Simulation summary

rev-vdW-DF2 run on bare Ge(100), with buckled dimers (p(2×2)), band of the antisymmetric C-H stretch of CH3 bonded to N (2 modes per cell) at the reacting site after the step SiMe3(NMe2) → SiMe3* + NMe2*, 1.3 nm² cell (remark: the product may have lower forms) finished: harmonic wavenumber (intensity-weighted mean) = 2979 cm-1